First-principles data

With HSE06, we obtain for a (001)-oriented surface of Hf6Fe5Ni [Immm, #71] (19.8 Å thick layer) a theoretical E_g of 0.00 eV.
With HSE06, we obtain for a (11-20)-oriented surface of tristrontium dibismuthide [P-3m1, #164] (11.2 Å thick layer) a theoretical E_g of 0.56 eV.
Calculations on AgCuAlInTe4 [I-4] with rSCAN yield a theoretical E_g of 0.48 eV.
With HSEsol, we obtain for the (100) surface of SrPd2Si2 [I4/mmm] (4.3 Å film) a theoretical E_g of 0.00 eV.